r2SCAN+rVV10 gives thallium hafnium chloride (Tl2HfCl6) (Fm-3m, no. 225) a ρ of 5.49 g/cm^3, a signed distance to the hull of all other phases (positive above) of -91 meV per atom and a cohesive energy of 3.98 eV per atom. Experimentally, it has a density of 5.25 g/cm³.
r2SCAN meta-GGA gives C2TaV (R-3m, no. 166) an average volume per atom of 10.1 Å3/atom.
HSE06 hybrid DFT gives GaLiN4Si2 (Cc, no. 9) a magnetic moment of 0.00 μ_B/atom.
r2SCAN meta-GGA predicts that molybdenum borocarbide (Mo2BC) (Cmcm, no. 63) has an incompressibility of 333 GPa.
r2SCAN+rVV10 gives Cs2CuSe4Ta (Fddd, no. 70) a ρ of 5.20 g/cm^3 and a cohesive energy of 4.26 eV per atom.
r2SCAN meta-GGA gives AlF6Mo (R-3, no. 148) a ΔE_f of -3.22 eV per atom.
r2SCAN meta-GGA predicts that BCo6HfP3 (P-6m2, no. 187) has a largest atomic magnetic moment of 0.66 μB, a saturation magnetic polarisation J_s of 0.27 T, a magnitude of the spin polarization at the Fermi level of 16 % and a ferromagnetic stabilization energy relative to the lowest competing magnetic order of 5 meV per magnetic atom.
DFT (PBE) gives VReB2 (P21/c) a magnetic moment of 0.00 μ_B/atom.